DFT results

PBEsol predicts that triclinic B2 Ba1 Se5 Sr1 (P1) has a volume of 29.3 Å3/atom.
SevenNet-0 (machine-learned potential) gives orthorhombic Cd1 S1 Se2 Te1 Zn3 (Amm2) a volume of 25.6 Å3/atom.
MACE-MPA-0 (machine-learned potential) gives tetragonal Ga1 Ge1 Mn1 (P4/nmm) a volume of 15.0 Å3/atom.
HSE06 gives tetragonal Au1 Li1 O4 Sr2 (P4/mmm) a volume of 13.9 Å3/atom.